Computed values

r²SCAN gives scandium manganese germanide (ScMn₂Ge₂) [#139] a Sc 3d electron count per atom (filled states) of 1.9, a DOS-weighted average of E − EF over occupied Sc 3d states of -1.92 eV, a Mn 3d electron count per atom (filled states) of 5.7, a DOS-weighted average of E − EF over occupied Mn 3d states of -2.73 eV, a Ge 4s electron count per atom (filled states) of 1.4 and a DOS-weighted average of E − EF over occupied Ge 4s states of -9.50 eV. r²SCAN predicts that FeRh₃Ga₄ intermetallic [#123] has a Ga 4p electron count per atom (filled states) of 2.1 and a DOS-weighted average of E − EF over occupied Ga 4p states of -4.67 eV. r²SCAN predicts that MgTiRuIr intermetallic [#216] has a Ti 3d electron count per atom (filled states) of 2.8, a DOS-weighted average of E − EF over occupied Ti 3d states of -2.28 eV, a Ru 4d electron count per atom (filled states) of 7.7, a DOS-weighted average of E − EF over occupied Ru 4d states of -1.87 eV, an Ir 5d electron count per atom (filled states) of 8.2 and a DOS-weighted average of E − EF over occupied Ir 5d states of -2.74 eV. r²SCAN predicts that Hf₂Nb₃Ga₄ intermetallic [#14] has a Ga 4p electron count per atom (filled states) of 2.3 and a DOS-weighted average of E − EF over occupied Ga 4p states of -2.50 eV. r²SCAN predicts that LiIrSb [P4/nmm] has an Ir 5d electron count per atom (filled states) of 8.2, a DOS-weighted average of E − EF over occupied Ir 5d states of -3.21 eV, a Sb 5s electron count per atom (filled states) of 1.6, a DOS-weighted average of E − EF over occupied Sb 5s states of -10.13 eV, a Sb 5p electron count per atom (filled states) of 3.6 and a DOS-weighted average of E − EF over occupied Sb 5p states of -3.97 eV. r²SCAN gives O₂₄P₆Ta₃Te [#146] a Ta 5d electron count per atom (filled states) of 2.1, a tantalum 5d band centre (filled states only, valence band top at zero) of -7.68 eV, a P 3p electron count per atom (filled states) of 1.0, a phosphorus 3p band centre (filled states only, valence band top at zero) of -9.31 eV, a Te 5s electron count per atom (filled states) of 1.7 and a tellurium 5s band centre (filled states only, valence band top at zero) of -11.54 eV. r2SCAN+rVV10 predicts that rubidium strontium cadmium chloride (RbSrCdCl₅) [#15] has a Rb 4p electron count per atom (filled states) of 6.0, a rubidium 4p band centre (filled states only, valence band top at zero) of -8.24 eV, a Cd 4d electron count per atom (filled states) of 10, a cadmium 4d band centre (filled states only, valence band top at zero) of -6.34 eV, a Cl 3p electron count per atom (filled states) of 5.8 and a chlorine 3p band centre (filled states only, valence band top at zero) of -0.88 eV. r2SCAN+U predicts that LaBiZnFeO6 [Pc] has a Bi 6p electron count per atom (filled states) of 1.2, a bismuth 6p band centre (filled states only, valence band top at zero) of -4.58 eV, a Zn 3d electron count per atom (filled states) of 9.9, a zinc 3d band centre (filled states only, valence band top at zero) of -5.55 eV, a Fe 3d electron count per atom (filled states) of 5.7 and an iron 3d band centre (filled states only, valence band top at zero) of -6.00 eV. r²SCAN predicts that CaIn₂O₈Si₂ [#14] has an O 2p electron count per atom (filled states) of 5.1 and an oxygen 2p band centre (filled states only, valence band top at zero) of -2.09 eV. r²SCAN predicts that magnesium indium germanide (Mg₂InGe) [#11] has an In 5s electron count per atom (filled states) of 1.4, a DOS-weighted average of E − EF over occupied In 5s states of -5.47 eV, an In 5p electron count per atom (filled states) of 2.5, a DOS-weighted average of E − EF over occupied In 5p states of -3.38 eV, a Ge 4s electron count per atom (filled states) of 1.6 and a DOS-weighted average of E − EF over occupied Ge 4s states of -8.60 eV. r²SCAN predicts that ZrNi₄Zn₈ intermetallic [#139] has a Zr 4d electron count per atom (filled states) of 3.6, a DOS-weighted average of E − EF over occupied Zr 4d states of -2.09 eV, a Ni 3d electron count per atom (filled states) of 9.0, a DOS-weighted average of E − EF over occupied Ni 3d states of -1.83 eV, a Zn 3d electron count per atom (filled states) of 10 and a DOS-weighted average of E − EF over occupied Zn 3d states of -7.42 eV. r2SCAN+rVV10 predicts that LaCeO2Br2 [P4mm] has a La 5d electron count per atom (filled states) of 1.2, a lanthanum 5d band centre (filled states only, valence band top at zero) of -5.06 eV, a La 4f electron count per atom (filled states) of 0.2, a lanthanum 4f band centre (filled states only, valence band top at zero) of -4.14 eV, a Ce 5d electron count per atom (filled states) of 1.2 and a cerium 5d band centre (filled states only, valence band top at zero) of -5.03 eV. r2SCAN+rVV10 gives CsTaCl6 [C2/c] a Cs 5p electron count per atom (filled states) of 6.0, a cesium 5p band centre (filled states only, valence band top at zero) of -5.74 eV, a Ta 5d electron count per atom (filled states) of 3.2, a Cl 3p electron count per atom (filled states) of 5.4 and a chlorine 3p band centre (filled states only, valence band top at zero) of -1.47 eV. r2SCAN+rVV10 predicts that aluminum americium telluride (Al₂AmTe₄) [#125] has a Te 5p electron count per atom (filled states) of 4.4 and a tellurium 5p band centre (filled states only, valence band top at zero) of -3.36 eV. r²SCAN gives Ti₆AuAl₅ intermetallic [#10] a Ti 3d electron count per atom (filled states) of 3.0, a DOS-weighted average of E − EF over occupied Ti 3d states of -1.70 eV, an Au 5d electron count per atom (filled states) of 9.5, a DOS-weighted average of E − EF over occupied Au 5d states of -5.63 eV, an Al 3p electron count per atom (filled states) of 2.5 and a DOS-weighted average of E − EF over occupied Al 3p states of -3.20 eV. r²SCAN predicts that thallium copper sulfide (TlCu₃S₃) [#223] has a Tl 6s electron count per atom (filled states) of 2.0, a DOS-weighted average of E − EF over occupied Tl 6s states of -4.98 eV, a Tl 6p electron count per atom (filled states) of 0.9, a Cu 3d electron count per atom (filled states) of 9.6, a DOS-weighted average of E − EF over occupied Cu 3d states of -2.51 eV and a S 3p electron count per atom (filled states) of 4.8. r²SCAN predicts that Li2Ca2Si5O13 [P-1] has a Si 3p electron count per atom (filled states) of 0.9, a silicon 3p band centre (filled states only, valence band top at zero) of -4.45 eV, an O 2p electron count per atom (filled states) of 5.2 and an oxygen 2p band centre (filled states only, valence band top at zero) of -2.50 eV. r²SCAN gives Sr₃Ni₂Ga₃ intermetallic [#63] a Ni 3d electron count per atom (filled states) of 9.0, a DOS-weighted average of E − EF over occupied Ni 3d states of -1.65 eV, a Ga 4s electron count per atom (filled states) of 1.5, a DOS-weighted average of E − EF over occupied Ga 4s states of -6.08 eV, a Ga 4p electron count per atom (filled states) of 2.7 and a DOS-weighted average of E − EF over occupied Ga 4p states of -1.93 eV. r2SCAN+rVV10 predicts that calcium copper nitride (Ca₆CuN) [#12] has a Cu 3d electron count per atom (filled states) of 9.9, a DOS-weighted average of E − EF over occupied Cu 3d states of -3.11 eV, a N 2p electron count per atom (filled states) of 4.9 and a DOS-weighted average of E − EF over occupied N 2p states of -2.76 eV. r²SCAN predicts that MgPd15Sb4 [P4/mmm] has a Pd 4d electron count per atom (filled states) of 9.4, a DOS-weighted average of E − EF over occupied Pd 4d states of -3.04 eV, a Sb 5s electron count per atom (filled states) of 1.6, a DOS-weighted average of E − EF over occupied Sb 5s states of -10.09 eV, a Sb 5p electron count per atom (filled states) of 3.0 and a DOS-weighted average of E − EF over occupied Sb 5p states of -5.08 eV. r²SCAN predicts that NbNi₃Pd₂ intermetallic [#65] has a Nb 4d electron count per atom (filled states) of 4.2, a DOS-weighted average of E − EF over occupied Nb 4d states of -3.41 eV, a Ni 3d electron count per atom (filled states) of 8.8, a DOS-weighted average of E − EF over occupied Ni 3d states of -1.78 eV, a Pd 4d electron count per atom (filled states) of 9.3 and a DOS-weighted average of E − EF over occupied Pd 4d states of -3.64 eV. r2SCAN+rVV10 predicts that actinium chloride (AcCl₃) [#176] has an Ac 6d electron count per atom (filled states) of 1.6, an Ac 5f electron count per atom (filled states) of 0.4, an actinium 5f band centre (filled states only, valence band top at zero) of -1.35 eV, a Cl 3p electron count per atom (filled states) of 5.4 and a chlorine 3p band centre (filled states only, valence band top at zero) of -1.27 eV. r2SCAN+U predicts that FeLaO₄ [#2] has a La 5d electron count per atom (filled states) of 1.1, a lanthanum 5d band centre (filled states only, valence band top at zero) of -2.85 eV, a La 4f electron count per atom (filled states) of 0.2, a lanthanum 4f band centre (filled states only, valence band top at zero) of -1.70 eV, a Fe 3d electron count per atom (filled states) of 6.0 and an iron 3d band centre (filled states only, valence band top at zero) of -3.39 eV. r²SCAN predicts that Sr4Pd4Al [P42/n] has a Pd 4d electron count per atom (filled states) of 9.6, a DOS-weighted average of E − EF over occupied Pd 4d states of -2.91 eV, an Al 3p electron count per atom (filled states) of 2.3 and a DOS-weighted average of E − EF over occupied Al 3p states of -2.60 eV. r2SCAN+rVV10 gives AsI₆MgTl [#149] an I 5p electron count per atom (filled states) of 5.3 and an iodine 5p band centre (filled states only, valence band top at zero) of -1.59 eV. r2SCAN+U predicts that NaUF₅·H₂O [#14] has a U 6d electron count per atom (filled states) of 1.1, a uranium 6d band centre (filled states only, valence band top at zero) of -5.49 eV, a U 5f electron count per atom (filled states) of 2.5, a uranium 5f band centre (filled states only, valence band top at zero) of -0.93 eV, an O 2p electron count per atom (filled states) of 5.0 and an oxygen 2p band centre (filled states only, valence band top at zero) of -4.49 eV. r2SCAN+U+rVV10 gives Cl₈H₂TlW [#2] a Tl 6s electron count per atom (filled states) of 2.0, a thallium 6s band centre (filled states only, valence band top at zero) of -3.56 eV, a Tl 6p electron count per atom (filled states) of 0.7, a W 5d electron count per atom (filled states) of 4.1, a H 1s electron count per atom (filled states) of 0.4 and a hydrogen 1s band centre (filled states only, valence band top at zero) of -5.91 eV. r²SCAN predicts that CaRhAuGa2 [P4/nmm] has a Rh 4d electron count per atom (filled states) of 8.5, a DOS-weighted average of E − EF over occupied Rh 4d states of -2.51 eV, an Au 5d electron count per atom (filled states) of 9.6, a DOS-weighted average of E − EF over occupied Au 5d states of -5.15 eV, a Ga 4s electron count per atom (filled states) of 1.3 and a DOS-weighted average of E − EF over occupied Ga 4s states of -6.74 eV. r²SCAN predicts that LaNi₂Cu₉ intermetallic [#141] has a Cu 3d electron count per atom (filled states) of 9.8 and a DOS-weighted average of E − EF over occupied Cu 3d states of -3.09 eV. r2SCAN+rVV10 gives C16H8O8Th [C2/c] a Th 6d electron count per atom (filled states) of 1.4, a thorium 6d band centre (filled states only, valence band top at zero) of -4.71 eV, a Th 5f electron count per atom (filled states) of 0.6, a thorium 5f band centre (filled states only, valence band top at zero) of -2.79 eV, a H 1s electron count per atom (filled states) of 0.7 and a hydrogen 1s band centre (filled states only, valence band top at zero) of -5.02 eV. r²SCAN predicts that CaCePt4 [F-43m] has a Ce 5d electron count per atom (filled states) of 2.4, a DOS-weighted average of E − EF over occupied Ce 5d states of -3.14 eV, a Ce 4f electron count per atom (filled states) of 1.2, a DOS-weighted average of E − EF over occupied Ce 4f states of -0.38 eV, a Pt 5d electron count per atom (filled states) of 9.0 and a DOS-weighted average of E − EF over occupied Pt 5d states of -3.43 eV. r²SCAN gives yttrium iron gallium carbide (Y₂Fe₂Ga₂C) [#12] an Y 4d electron count per atom (filled states) of 2.1, a Fe 3d electron count per atom (filled states) of 6.6, a DOS-weighted average of E − EF over occupied Fe 3d states of -2.61 eV, a Ga 4s electron count per atom (filled states) of 1.2, a DOS-weighted average of E − EF over occupied Ga 4s states of -6.68 eV and a Ga 4p electron count per atom (filled states) of 2.5.